When the (11-20) surface of titanium aluminum carbide Ti2AlC (#160) (d_slab = 7.6 Å) is calculated with DFT-LDA, the work function φ is 3.23 eV.